DFT-PBEsol gives Ga2NiCuCa (space group I-4m2, tetragonal) a ΔE_f of -0.4 eV/atom. LAK gives CrVMoTiC2 (space group P4mm, tetragonal) a ΔE_f of -0.3 eV/atom. DFT-PBEsol predicts that CuMoTi2 (space group P4/mmm, tetragonal) has a ΔE_f of -0.1 eV/atom. optPBE-vdW predicts that CGe2 (space group I41/amd, tetragonal) has a ΔE_f of 0.6 eV/atom. BEEF-vdW gives Li2SrO2 (space group I41/amd, tetragonal) a ΔE_f of -2.1 eV/atom. AM05 predicts that MoSiGe (space group P3212, trigonal) has a ΔE_f of -0.4 eV/atom. PET-OMAD-S (machine-learned potential) predicts that Ba3SrS4 (space group P4/mmm, tetragonal) has a ΔE_f of -2.1 eV/atom. DFT-PBEsol gives Pb3GeSe4 (space group P4/mmm) a ΔE_f of -0.4 eV/atom.